formula  symmetry  case  functional  remark  result
Ti₆CrSb₂  #38  -1% [001] uniaxial strain  WC  -  D(E) averaged from about 0.2 eV below to about 0.2 eV above EF 1.055 states/eV per atom
La₅YSe₄  #87  -  SG4  -  D(E) averaged from about 0.2 eV below to about 0.2 eV above EF 0.969 states/eV per atom
VNbWRu₃  #99  -  MN15-L  -  D(E) averaged from about 0.2 eV below to about 0.2 eV above EF 0.864 states/eV per atom
Rh₃Ga  #225  -  LAK  -  D(E) averaged from about 0.2 eV below to about 0.2 eV above EF 0.728 states/eV per atom; mean carrier speed at the Fermi energy 2.428 10⁵ m/s; spin polarization P close to the Fermi level -63.06 %; maximum site-projected spin moment 1.185 Bohr magnetons
Ta4N5  I4/m  -  r2SCAN meta-GGA  -  D(E) averaged from about 0.2 eV below to about 0.2 eV above EF 0.165 states/eV per atom
URuGa₅  #123  -  optB86b-vdW  not the ground state  D(E) averaged from about 0.2 eV below to about 0.2 eV above EF 0.837 states/eV per atom; spin polarization P close to the Fermi level 1.75 %; maximum site-projected spin moment 1.336 Bohr magnetons
MgTi₃Ru₄  #166  +1% equibiaxial strain in (0001)  DFT-LDA  -  D(E) averaged from about 0.2 eV below to about 0.2 eV above EF 0.662 states/eV per atom
MoIrCo5Al  Amm2  -0.5% biaxial strain in the (100) plane  DFT-LDA  doubtful: the average over energy may be far from the value at the Fermi level itself, and can even change the other way  D(E) averaged from about 0.2 eV below to about 0.2 eV above EF 1.226 states/eV per atom
NbPtSe2Te2  P-3m1  -  vdW-DF-cx  -  D(E) averaged from about 0.2 eV below to about 0.2 eV above EF 0.450 states/eV per atom
TiNi5  C2/m  -  DFT-LDA  -  D(E) averaged from about 0.2 eV below to about 0.2 eV above EF 1.033 states/eV per atom
Ti₆C  #162  -  HSE06 hybrid DFT  -  D(E) averaged from about 0.2 eV below to about 0.2 eV above EF 0.306 states/eV per atom
Nb₄CrMoB₄  #83  at the lattice parameters of Nb₄CrFeB₄  SCAN+rVV10  -  D(E) averaged from about 0.2 eV below to about 0.2 eV above EF 0.308 states/eV per atom
TiW2Al5  P4/mmm  +1% uniaxial strain along [110]  HSE12s  -  D(E) averaged from about 0.2 eV below to about 0.2 eV above EF 0.357 states/eV per atom
hexagonal close-packed La  -  -  WC  -  D(E) averaged from about 0.2 eV below to about 0.2 eV above EF 1.842 states/eV per atom; mean carrier speed at the Fermi energy 3.562 10⁵ m/s
Cu₂Al₃  #139  -  AM05  -  D(E) averaged from about 0.2 eV below to about 0.2 eV above EF 0.338 states/eV per atom
Sn₃Pb  #122  -  DFT (PBEsol)  doubtful: the k-mesh, or the interpolation on it, may be too coarse  D(E) averaged from about 0.2 eV below to about 0.2 eV above EF 0.526 states/eV per atom